DFT results

Compound	Symmetry	Case	Functional	Remark	Result
trimethyl(pyrrolidino)silane adsorbed on β-Si3N4(0001) with 6.0 NH2 and 6.0 NH per nm²	-	coverage 0.67 per nm², intact	ωB97M-V//r2SCAN+rVV10	not checked against measurements	adsorption energy E_ads (negative = exothermic) -0.71 eV
(10-14) surface of MgCl2	-	reaction Mg(PEt3)* + PEt3(g) → Mg(PEt3)2* at a top Mg atom (originally bonded to 5 Cl), 1.56 nm² cell	ωB97M-V//r2SCAN+rVV10	not checked against measurements; a state may be metastable	ΔE of ligand uptake -0.12 eV
substrate-free Hf0.5Zr0.5O2 film 5 cation layers thick, cut parallel to the (101) plane of the tetragonal P42/nmc crystal	-	indexed on a 3.6 × 3.6 × 5.2 Å cell, Hf and Zr in alternate planes, 2×1 cell, bare	r2SCAN+rVV10	not checked against measurements	average cation Bader charge in cation layer 1 from the surface (averaged over both surfaces) 2.67 e; average cation Bader charge in cation layer 2 from the surface (averaged over both surfaces) 2.69 e; average cation Bader charge in cation layer 3 from the surface (averaged over both surfaces) 2.69 e
the aqueous oxidation of the Si-Si bond of SiH(OH)2-SiH3 (a cluster model of silicon) by peracetic acid	-	3 further explicit waters, etchant at 1 mol/L, multistep oxidation	ωB97M-V/SMD//B3LYP-D4	this method missed its lab check	ΔG of the reactant complex vs. separated reactants (25 °C) 17.2 kJ mol⁻¹; Gibbs free energy change for forming the intermediate adduct from the separated reactants at 25 °C 71.4 kJ mol⁻¹; ΔG(TS2) vs. separated reactants (Si–O formation, Si–Si and O–O scission, H transfer, 25 °C) 71.9 kJ mol⁻¹; Gibbs energy ΔG of the post-reactive complex relative to the reactants at infinite separation (25 °C) -543.6 kJ mol⁻¹
non-crystalline Al2O3 with 7.2 surface OH groups per square nanometer	-	MoOCl4 adsorbed on a full inhibitor layer of acetic acid (bound by AcOH + OH* → C2H3O2* + H2O; 5.4 per nm²), 1.11 nm² cell	rev-vdW-DF2//r2SCAN+rVV10	not checked against measurements; one patch of a glass that a learned potential made; the reference layer relaxed to a lower form; the slab has a lower form	molecular adsorption energy, E(surface + molecule) − E(surface) − E(molecule) -0.70 eV
an N vacancy near the interface of Si3N4 on Si(001)	-	3.3 Å into the amorphous Si3N4 from interface 2, at a site bonded to 3 Si	TASK	one site in one model; shallow levels aren't counted	thermodynamically stable charge state across the entire band gap of Si -1 e
clean RuAl(110) surface	-	O atom (in OS; bonded to S, and to Al and Ru of the surface) of reacted SOCl2 (split into OS (on Al and Ru) and 2 × Cl (on Al and Ru)), coverage 1.00 per nm²	RPBE ΔSCF on r2SCAN+rVV10 geometries	not checked against measurements; other products may be lower	ΔBE(O 1s) vs. O bonded to S in SOCl2(g) (adsorbate-free surface work function Φ added) -4.22 eV
gaseous GaMe	-	-	ωB97M-V//PBE0-D3(BJ)	-	ground-state spin multiplicity 1
polar orthorhombic (Pca21) ZrO2 with Sr on 3.12% of the cation sites and W on 3.12% of the cation sites	-	stress-free, one quasi-random Zr30SrWO64 cell, single domain, axis 1 the long one and 3 along the polarization as counted from fluorite	r2SCAN+rVV10	not checked against measurements	stiffness coefficient C11 332 GPa; stiffness coefficient C22 369 GPa; stiffness coefficient C33 352 GPa; stiffness coefficient C23 121 GPa; stiffness coefficient C13 97 GPa; stiffness coefficient C12 130 GPa
pair of bare Ru(0001) and, as its reference, amorphous HfO2 with 6.7 OH/nm²	-	initial uptake of bis(ethylcyclopentadienyl)ruthenium after the inhibitor butanal (100 Pa; a full layer wherever it stays), precursor at 10 Pa	transition-state theory on rev-vdW-DF2//r2SCAN+rVV10 (no better than guessing on published processes)	this method missed its lab check on sticking probabilities; first steps on ideal surfaces, not a film's selectivity; one patch of a glass that a learned potential made; this approach missed its lab check on selectivity; uptake on HfO2 is rough; uptake on Ru(0001) is rough	log10 of the relative uptake rate on Ru(0001) versus HfO2 at 150 °C 2.6; log10 of the relative uptake rate on Ru(0001) versus HfO2 at 250 °C 1.7; log10 of the relative uptake rate on Ru(0001) versus HfO2 at 350 °C 1.5
gas-phase reaction BH2I → BHI + H	-	-	ωB97M-V//PBE0-D3(BJ)	not checked against measurements	heat of reaction, ΔH, at 298 K 439.0 kJ mol⁻¹
Al(OEt)3 adsorbed on bare Cu(111)	-	coverage 0.67 per nm², intact	r2SCAN+rVV10	-	d_min(Al_ads-Cu_surf) 2.46 angstrom; d_min(O_ads-Cu_surf) 2.08 angstrom; largest-magnitude change in Al-O bond length on adsorption (signed) 0.086 angstrom; largest-magnitude change in C-O bond length on adsorption (signed) 0.019 angstrom; largest-magnitude change in C-H bond length on adsorption (signed) 0.014 angstrom
SiCl4 adsorbed on amorphous SiO2 with 4.1 F per nm²	-	coverage 0.69 per nm², intact	ωB97M-V//r2SCAN+rVV10	not checked against measurements; one small patch, and a learned potential made the glass; the surface is metastable, as it has a lower form	adsorption energy E_ads (negative = exothermic) -0.54 eV
AlCl3(ads) → AlCl2(ads) + Cl(ads) on NiAl(110) with mixed Al/Ni termination	-	-	optB88-vdW//rev-vdW-DF2	this method puts whole depositions too far uphill	reaction energy for separately adsorbed reactants and products 0.33 eV
a-InGaZnO (In:Ga:Zn = 1:4:1)	-	O atom (bonded to 1 In, 1 Ga and 1 Zn; 2.94 Å from the defect) at an O vacancy holding one H (charge +1; as H on metal; the missing O was bonded to 1 In and 2 Ga; nearest metals Zn at 2.0 Å, In at 2.3 Å, Ga at 2.7 Å, Ga at 3.1 Å and Ga at 3.4 Å)	HSE06 on r2SCAN geometries	such values missed their lab check; a learned potential made the glass; includes a lasting rearrangement of the glass	NQCC C_Q for ¹⁷O 5.58 MHz
single N-for-O substitution in amorphous-phase Ga2O3	-	at an O site originally bonded to Ga at 1.86 Å, Ga at 1.90 Å, Ga at 1.92 Å, Fermi level at the conduction band minimum, against ½N2 and ½O2	r2SCAN	a learned potential made the glass; not checked against measurements, and a related check on crystals missed; one site in one model	ΔEf (charge +1) 6.06 eV; ΔEf (charge -1) 3.64 eV
TaP	I41md	free-standing 1.2 nm diameter [100] nanowire, 24 atoms per repeat, as Ta12P12	RPBE on rescaled r2SCAN geometries	this method missed its lab check on elements' work functions	WF 4.22 eV
non-crystalline HfO2 with 6.7 surface OH groups per square nanometer	-	reaction OH* + AcOH → OAc* + H2O (AcOH = acetic acid), 1.19 nm² cell	ωB97M-V//r2SCAN+rVV10	not checked against measurements; one patch of a glass that a learned potential made	energy of the adsorbed products relative to the separated reactants -1.12 eV; overall energy change of reaction from isolated reactants to isolated products -0.67 eV; byproduct desorption energy, E_des 0.46 eV
the gas-phase reaction Mo2O2Cl8 → 2 MoOCl4	-	-	optB88-vdW//PBE0-D3(BJ)	not checked against measurements	298 K dissociation enthalpy 35.3 kJ mol⁻¹
non-crystalline InGaZnO4 carrying 6.9 OH per nm² of surface	-	surface Ga atom (bonded to 4 O; 4.6 Å below the adsorbate-free surface's top heavy atom) beside the adsorbed product of the step O-H* + O-Mg(C5H5)* → (O)2Mg* + CpH (earlier: MgCp2 binds at O-H and loses Cp as CpH), coverage 0.86 per nm²	PBEsol ΔSCF on r2SCAN+rVV10 geometries	its lab check passed, but had no case like this; one small patch, and a learned potential made the glass; the surface is metastable, as it has a lower form; its calibration, in a metal, may not carry over; the product may have lower forms	Ga 2p3/2 core ionization energy (relative to the vacuum level of the surface with no adsorbate, calibrated using one experimental peak) 1121.58 eV
thermal ALD of NiSi on Ni/Si-terminated NiSi(111) using Ni(CH2CHCH2)2 and then SiH3N(CH3)2	-	doses: 10 Pa for 2 s then 100 Pa for 10 s, with 5 s purges	a mean-field microkinetic model on r2SCAN+rVV10//rev-vdW-DF2 (worse than guessing on published processes)	this model missed its lab check; growth from the precursor alone may be false; the model has no sink for the precursor's carbon, so any that stays limits growth; no growth of NiSi, with solid C favoured; that may be false, as this functional puts deposition too far uphill; not yet steady	net Ni loading per cycle at T = 100 °C 0.00 atoms/nm²; net Si loading per cycle at T = 100 °C 0.0060 atoms/nm²; net Ni loading per cycle at T = 200 °C 0.032 atoms/nm²; net Si loading per cycle at T = 200 °C 0.019 atoms/nm²
step in which adsorbed RhCl(PF3)2 and adsorbed Al react to give adsorbed Rh(PF3)2 and adsorbed AlCl on Rh(211)	-	-	harmonic transition-state theory on RPBE//rev-vdW-DF2	a bond is so stretched that an adsorbate may be little more than its pieces; the barrier may be far too high, as the path may not begin at the reactant's lowest pose; only an estimate, as no saddle converged	log10 of the forward rate constant in s⁻¹ at 200 °C, per site at unit coverages 8.1; log10 of the forward rate constant in s⁻¹ at 300 °C, per site at unit coverages 8.9; log10 of the forward rate constant in s⁻¹ at 400 °C, per site at unit coverages 9.5
the Σ3 (22-1)/(001)[1-10] asymmetric tilt grain boundary in rock-salt TiC	-	-	r2SCAN	not checked against measurements	work of separation (W_sep) 3.40 J m⁻²
gaseous Al2(OSiMe3)2Cl4	-	from the crystal with space group P21/c, 2 formula units per primitive cell	rev-vdW-DF2	-	magnitude of the molecular dipole 0.00 D; smallest harmonic vibrational wavenumber ν̃_min 16 cm-1; mean Al–Cl bond distance 2.109 angstrom; mean Al–O bond distance 1.829 angstrom; mean bridged Al-Al distance 2.704 Å